{"formula": "interstitial N at the C54-TiSi2(001)/Ti-terminated TiN(111) coincidence interface", "case": "one solute atom per 1.38 nm², matched at 7:19 surface cells, rotated by 4.2°, TiN strained by -3.1% and -3.6%, with a the shortest axis and c the longest", "xc": "r²SCAN", "remark": "not checked against measurements; an idealized interface, with no sites tried inside the TiN; may not be fully relaxed; the host has moments that may be an artifact; the interface was relaxed in a higher electronic state; the conductor would break within itself first", "free-surface segregation energy from an interstitial site in bulk TiSi2 (negative if bound) (solute on the TiN fracture surface) [eV]": -3.08}